First-principles data

Compound & System & Method & Remark & Result \\
\hline
CH3-capped (101) facet of SiO2 in the α-cristobalite phase with 4.9 Si–CH3 bonds per nm² & F atom (in C4F6; bonded to C; F-C 1.31 Å; one of 3 alike) of reacted hexafluorobutadiene (turned into C5H3F6 (with CH3 from the slab, on Si)), coverage 0.61 per nm² & r2SCAN ΔSCF on r2SCAN+rVV10 geometries & not checked against measurements; other products may be lower & core-level F 1s binding-energy shift (relative to F bonded to C in gaseous C4F6, 1.31 Å from its heavy neighbour) -1.43 eV; initial-state part of the F 1s shift (relative to F bonded to C in gaseous C4F6, 1.31 Å from its heavy neighbour) -0.66 eV; final-state (screening) part of the F 1s shift (relative to F bonded to C in gaseous C4F6, 1.31 Å from its heavy neighbour) -0.77 eV \\
bare (-111) surface of monoclinic HfO2 & F atom (bonded to 3 Hf of the surface) of reacted ClF3 (split into ClF (on O) and 2 × F (on Hf)), coverage 0.76 per nm² & HSE06 ΔSCF on r2SCAN+rVV10 geometries & not checked against measurements; other products may be lower & core-level F 1s binding-energy shift (relative to F bonded to Cl in gaseous ClF3, the mean over its unlike such atoms) -2.43 eV \\
hydroxylated α-Al2O3(0001), with 15.3 bridging OH per nm² & F atom (bonded to Hf) of intact adsorbed HfF4, coverage 0.73 per nm² & HSE06 ΔSCF on r2SCAN+rVV10 geometries & not checked against measurements & core-level F 1s binding-energy shift (relative to F bonded to Hf in gaseous HfF4) -5.18 eV \\